First-principles data

With HISS, we obtain for an O vacancy with added N near the interface of HfO2/SiO2 on Si0.75Ge0.25(001) strained to Si (0.1 Å into the amorphous SiO2 from interface 1, the upper (001) face of Si0.75Ge0.25 against SiO2) (remark: one site in one model; not checked against measurements) an E_pass (vs. N₂ molecules, EF at Si₀.₇₅Ge₀.₂₅ midgap, exothermic if negative) of -0.67 eV and a passivation energy using NH₃, liberating 3/2 H₂, negative when exothermic, with EF at gap centre of Si₀.₇₅Ge₀.₂₅ of 0.55 eV.